- Zn2Ag2Al [I4/mmm]: LDA+SOC (remark: doubtful: it includes the strain energy of another functional's geometry) ΔH_f 0.00 eV per atom
- YScO3 (yttrium orthoscandate) [R3c]: SOGGA (remark: doubtful: it includes the strain energy of another functional's geometry) ΔH_f -3.57 eV per atom
- Mo3Rh2Ni [P-6m2]: LDA ΔH_f -0.03 eV per atom
- Ti3Ir2Pt [P4/mmm]: PET-OMAD-S (machine-learned potential) ΔH_f -0.87 eV per atom
- Ta3Mo2WB6 [C2]: PBEsol ΔH_f -0.70 eV per atom
- In2AuAlSb2P2 [P1]: optB86b-vdW (remark: doubtful: it includes the strain energy of another functional's geometry) ΔH_f -0.08 eV per atom
- Ga3ScO6 [R-3]: PBEsol ΔH_f -2.22 eV per atom
- V2O [P-3m1]: PBEsol ΔH_f -1.29 eV per atom; vs measured: V2O (phase not stated): formation enthalpy -456 kJ/mol
- chalcopyrite-type zinc tin diphosphide: PBEsol ΔH_f -0.19 eV per atom; vs measured: formation enthalpy -86.6 kJ/mol, or -0.224 eV/atom
- AlIn2As3 [P6322]: MS1 ΔH_f -0.04 eV per atom
- ReRh2 [Cmcm]: r2SCAN ΔH_f -0.19 eV per atom
- Ba4PoTe3 [Pm-3m]: optPBE-vdW ΔH_f -1.83 eV per atom